With r²SCAN, we obtain for NbCoRhGa in F-43m a mean Bader charge on niobium atoms of 1.24 e, a mean Bader charge on cobalt atoms of -0.22 e, a mean Bader charge on rhodium atoms of -1.18 e and a mean Bader charge on gallium atoms of 0.15 e.
With r²SCAN, we obtain for V2PtC in P63/mmc a mean Bader charge on vanadium atoms of 1.38 e, a mean Bader charge on platinum atoms of -0.98 e and a mean Bader charge on carbon atoms of -1.78 e.